First-principles data

formula	system	functional	remark	result
gaseous IrMe2	name: dimethyliridium	r²SCAN-D4//ωB97X-D3(BJ)	not checked against measurements	vertical ionization energy 7.85 eV; adiabatic ionization energy 7.80 eV; vertical electron affinity 0.92 eV
gaseous RhO(OH)2	name: dihydroxooxorhodium	PBE0-D3(BJ)//ωB97X-D3(BJ)	not checked against measurements	vertical ionization energy 10.07 eV; vertical electron affinity 1.67 eV
gaseous BBrI	name: bromoiodoboron	r²SCAN-D4//ωB97X-D3(BJ)	not checked against measurements	vertical ionization energy 8.20 eV; vertical electron affinity 0.69 eV; adiabatic electron affinity 1.54 eV; anion vertical detachment energy 2.36 eV
gaseous MoCl3(PMe3)2	name: trichlorobis(trimethylphosphine)molybdenum	ωB97M-V//ωB97X-D3(BJ)	not checked against measurements	vertical ionization energy 6.94 eV; adiabatic ionization energy 6.10 eV; vertical electron affinity 1.33 eV; adiabatic electron affinity 1.76 eV; anion vertical detachment energy 2.14 eV
gaseous Pd(CO)3	name: tricarbonylpalladium	PBE0-D3(BJ)//ωB97X-D3(BJ)	not checked against measurements	vertical ionization energy 9.16 eV; adiabatic ionization energy 8.33 eV; vertical electron affinity 0.80 eV; adiabatic electron affinity 0.97 eV; anion vertical detachment energy 1.07 eV
gaseous Co(OAc)	name: (acetato)cobalt	r²SCAN-D4//ωB97X-D3(BJ)	not checked against measurements	vertical ionization energy 7.48 eV; adiabatic ionization energy 7.23 eV; vertical electron affinity 1.06 eV; adiabatic electron affinity (the anion is rearranged) 1.23 eV; anion vertical detachment energy (the anion is rearranged) 1.87 eV
gaseous SiF(NHMe)	name: fluoro(methylamido)silicon	r²SCAN-D4//ωB97X-D3(BJ)	not checked against measurements	vertical ionization energy 9.20 eV; adiabatic ionization energy 8.78 eV
gaseous GeMe(vinyl)	name: methyl(vinyl)germanium	CCSD(T)//ωB97X-D3(BJ)	not checked against measurements	vertical ionization energy 8.41 eV; adiabatic ionization energy 7.94 eV; vertical electron affinity 0.60 eV; adiabatic electron affinity 0.77 eV; anion vertical detachment energy 0.83 eV
gaseous CuCp(PF3)	name: (cyclopentadienyl)(trifluorophosphine)copper	B2GP-PLYP-D3(BJ)//ωB97X-D3(BJ)	not checked against measurements	vertical ionization energy 8.26 eV; adiabatic ionization energy 8.02 eV; adiabatic electron affinity 0.08 eV; anion vertical detachment energy 2.93 eV
gaseous RhI3	name: rhodium triiodide	CCSD(T)//ωB97X-D3(BJ)	not checked against measurements; a ground state's spin is unsure	vertical ionization energy 8.54 eV; adiabatic ionization energy (the cation is rearranged) 8.80 eV; adiabatic electron affinity 3.65 eV
gaseous AuMe	name: methylgold	CCSD(T)//ωB97X-D3(BJ)	not checked against measurements	vertical ionization energy 9.56 eV; adiabatic ionization energy 9.48 eV; vertical electron affinity 0.51 eV; adiabatic electron affinity 0.60 eV; anion vertical detachment energy 0.69 eV
gaseous RuOF3	name: trifluorooxoruthenium	PBE0-D3(BJ)//ωB97X-D3(BJ)	not checked against measurements	vertical ionization energy 11.20 eV; adiabatic ionization energy 10.86 eV; vertical electron affinity 2.80 eV
gaseous hfac	name: the neutral radical of the hexafluoroacetylacetonato ligand	r²SCAN-D4//ωB97X-D3(BJ)	not checked against measurements	vertical ionization energy 10.37 eV; vertical electron affinity 3.69 eV; anion vertical detachment energy 4.31 eV
gaseous WS2	name: tungsten disulfide	B2GP-PLYP-D3(BJ)//ωB97X-D3(BJ)	not checked against measurements; a ground state's spin is unsure; spin-contaminated	vertical ionization energy 8.37 eV; adiabatic ionization energy 8.01 eV
gaseous PbF3	name: lead trifluoride	CCSD(T)//ωB97X-D3(BJ)	not checked against measurements	vertical ionization energy 11.60 eV; adiabatic ionization energy 10.75 eV; vertical electron affinity 4.62 eV; adiabatic electron affinity 5.15 eV; anion vertical detachment energy 5.59 eV
gaseous BMeEt	name: ethyl(methyl)boron	r²SCAN-D4//ωB97X-D3(BJ)	not checked against measurements	vertical ionization energy 7.29 eV; adiabatic electron affinity -0.04 eV; anion vertical detachment energy 0.17 eV
gaseous CCl2I2	name: dichlorodiiodomethane	CCSD(T)//ωB97X-D3(BJ)	-	vertical ionization energy 9.37 eV
gaseous IrCp(py)	name: (cyclopentadienyl)(pyridine)iridium	PBE0-D3(BJ)//ωB97X-D3(BJ)	not checked against measurements	vertical ionization energy 7.33 eV; adiabatic ionization energy (the cation is rearranged) 6.67 eV
gaseous SnFCl	name: chlorofluorotin	CCSD(T)//ωB97X-D3(BJ)	not checked against measurements	vertical ionization energy 10.72 eV; adiabatic ionization energy 10.49 eV; vertical electron affinity 1.15 eV; adiabatic electron affinity 1.33 eV; anion vertical detachment energy 1.49 eV
gaseous In(vinyl)3	name: trivinylindium	r²SCAN-D4//ωB97X-D3(BJ)	not checked against measurements	vertical ionization energy 8.71 eV; adiabatic ionization energy 7.94 eV; vertical electron affinity 0.39 eV; adiabatic electron affinity 0.71 eV; anion vertical detachment energy 1.36 eV
gaseous Ti(MeCp)Cl3	name: trichloro(methylcyclopentadienyl)titanium	B2GP-PLYP-D3(BJ)//ωB97X-D3(BJ)	not checked against measurements	vertical ionization energy 9.41 eV; adiabatic ionization energy 8.99 eV; vertical electron affinity 1.32 eV; adiabatic electron affinity 1.82 eV; anion vertical detachment energy 2.10 eV
gaseous Ge(OH)3	name: trihydroxogermanium	B2GP-PLYP-D3(BJ)//ωB97X-D3(BJ)	not checked against measurements	vertical ionization energy 8.85 eV; adiabatic ionization energy 7.64 eV; vertical electron affinity 1.51 eV; adiabatic electron affinity 2.46 eV; anion vertical detachment energy 3.30 eV
gaseous AsCl2(SH)	name: dichloro(sulfanyl)arsine	ωB97M-V//ωB97X-D3(BJ)	not checked against measurements	vertical ionization energy 10.02 eV; adiabatic ionization energy 9.71 eV; adiabatic electron affinity 1.83 eV; anion vertical detachment energy 3.46 eV
gaseous In(NMe2)3	name: tris(dimethylamido)indium	r²SCAN-D4//ωB97X-D3(BJ)	not checked against measurements	vertical ionization energy 6.76 eV; adiabatic ionization energy 6.73 eV; adiabatic electron affinity 1.11 eV; anion vertical detachment energy 1.44 eV
gaseous AlMe2F	name: fluorodimethylaluminium	r²SCAN-D4//ωB97X-D3(BJ)	this method's mean absolute error is over its lab check's limit	vertical ionization energy 9.88 eV
gaseous Co(SiCl3)	name: (trichlorosilyl)cobalt	PBE0-D3(BJ)//ωB97X-D3(BJ)	not checked against measurements	vertical ionization energy 8.38 eV; vertical electron affinity 1.40 eV
gaseous TaCl4(dmae)	name: tetrachloro(2-dimethylaminoethoxo)tantalum	B2GP-PLYP-D3(BJ)//ωB97X-D3(BJ)	not checked against measurements	vertical ionization energy 10.18 eV; adiabatic ionization energy 9.30 eV; vertical electron affinity 1.42 eV; adiabatic electron affinity 1.76 eV; anion vertical detachment energy 2.01 eV
gaseous MoCp(OMe)2	name: (cyclopentadienyl)dimethoxomolybdenum	ωB97M-V//ωB97X-D3(BJ)	not checked against measurements; spin-contaminated	vertical ionization energy 6.17 eV
gaseous Si(SiMe3)Cl2	name: dichloro(trimethylsilyl)silicon	r²SCAN-D4//ωB97X-D3(BJ)	not checked against measurements	vertical ionization energy 7.65 eV; vertical electron affinity 1.19 eV; adiabatic electron affinity 1.96 eV; anion vertical detachment energy 2.52 eV
gaseous Si2F6	name: hexafluorodisilane	ωB97M-V//ωB97X-D3(BJ)	-	vertical ionization energy 12.95 eV; adiabatic ionization energy 11.58 eV; adiabatic electron affinity 0.61 eV
gaseous SiMe(OMe)3	name: trimethoxy(methyl)silane	B2GP-PLYP-D3(BJ)//ωB97X-D3(BJ)	not checked against measurements	vertical ionization energy 10.24 eV; adiabatic ionization energy 9.50 eV
gaseous CCl2BrI	name: bromodichloroiodomethane	r²SCAN-D4//ωB97X-D3(BJ)	this method's mean absolute error is over its lab check's limit	vertical ionization energy 9.38 eV